{"compound": "V_O with added S near the a-Al2O3/a-In3GaZn2O8 interface", "system": "a-Al2O3 side of interface 1, d = 0.4 Å", "method": "TASK", "remark": "one site in one model; a metastable level in HSE06; the passivant doesn't stay bonded at the defect; its depth differs with its charge; the same calculation in HSE06 missed its lab check", "defect level (+4/+3) above EV of a-In3GaZn2O8 [eV]": 1.44}